| compound | system | functional | remark | result |
|---|---|---|---|---|
| shorted FeCAP made of (111)-oriented Pca21 HfO$_{2}$ and Ru(0001) electrodes | 6 cation planes thick, hcp Ru strained to fit the film, abrupt single-domain model, polarization counted from cubic fluorite, with 1/2 O removed and 1/2 F added for each outermost cation at its top interface, polarized toward the top interface | LDA on r2SCAN+rVV10 geometries | the same calculation in HSE06 missed its lab check | electron barrier (interface that the polarization points away from) 1.72 eV; electron barrier (interface that the polarization points toward) 1.82 eV; hole barrier (interface that the polarization points away from) 2.54 eV; hole barrier (interface that the polarization points toward) 2.43 eV |
| amorphous InGaO_x (In/Ga = 1/1) | Ga atom (bonded to 4 O; to 5 O without the defect; 2.26 Å from the defect) at an O vacancy with one H 2.4 Å away (charge -1; as H on metal; the missing O was bonded to 1 In and 2 Ga; the metals nearest to the vacant site are Ga at 1.3 Å, In at 1.9 Å, Ga at 2.2 Å, Ga at 3.6 Å and In at 3.6 Å) | HSE06 on r2SCAN geometries | such values missed their lab check; a learned potential made the glass; metals trap two of the electrons, and in HSE06 such forms are almost never as stable as charge +1; the sign means little, as η is near 1 | quadrupole coupling C_Q of ⁷¹Ga -9.8 MHz |